Computed values

Formula	Symmetry	System	Method	Remark	ΔHf [eV atom⁻¹]
AlBN2	P-62m, #189	-	r2SCAN	doubtful: it includes the strain energy of another functional's geometry	-1.1
Cd4Fe4CO	Pmmm, #47	-	PBEsol	-	0.7
Ag2Pb3	P-3m1, #164	-	PET-OMat-S (machine-learned potential)	-	0.1
Ho2MnRu4Ga9	I4/mmm	-	PBE	-	-0.4
CuCo	R-3m, #166	-	LDA	doubtful: it includes the strain energy of another functional's geometry	0.2
TaW7	P2/m, #10	-	r2SCAN	doubtful: it includes the strain energy of another functional's geometry	0.0
Cd5S3Te2	I-4m2	-	LDA	doubtful: it includes the strain energy of another functional's geometry	-0.5
LaNi2P2	I4/mmm, #139	-	PBE	-	-1.0
ordered Mg0.2Zn0.8O	R3m, #160	-	rSCAN	doubtful: it includes the strain energy of another functional's geometry	-1.9
In3P2As	Cm	Cm order with 50% unlike pairs	PBEsol	-	-0.2
V3CrO8	Cmmm, #65	-	optB86b-vdW	doubtful: it includes the strain energy of another functional's geometry	-2.5
MgGeO2	P4/nmm	-	rev-vdW-DF2	-	-1.8